Calculated properties

KLa2NbO6 (potassium lanthanum niobium oxide) (C2/m), ε_biax = +1% in the (001) plane by HSE06 hybrid DFT -> maximum distance from K to its first-shell neighbors 3.083 Å, strain component in the direction normal to (001) -0.752 %
K3Na6As2P (Immm), ε_biax = -1.5% in the (010) plane by HSE06 hybrid DFT -> maximum distance from K to its first-shell neighbors 3.174 Å, strain component in the direction normal to (010) 1.212 %
KNbO3 (potassium niobium oxide) (Amm2), ε_biax = +1.2% in the (001) plane by r2SCAN meta-GGA -> maximum distance from K to its first-shell neighbors 2.966 Å, strain component in the direction normal to (001) -0.692 %
K2PtS2 (potassium platinum sulfide) (Immm), ε_biax = +2% in the (010) plane by r2SCAN meta-GGA -> maximum distance from K to its first-shell neighbors 4.106 Å, strain component in the direction normal to (010) -1.385 %
K2Li4BiSb (Pmm2), -2.25% uniaxial strain along [001] by HSE06 hybrid DFT -> maximum distance from K to its first-shell neighbors 3.877 Å, average transverse strain 0.626 %
K4H2ClBr (P2/m), at 6 GPa by r2SCAN meta-GGA -> maximum distance from K to its first-shell neighbors 3.020 Å, volume change -21.95 %
Rb2K3AgO2Te (Pmm2), +1% biaxial strain in the (100) plane by r2SCAN meta-GGA -> maximum distance from K to its first-shell neighbors 2.805 Å, strain component in the direction normal to (100) -0.580 %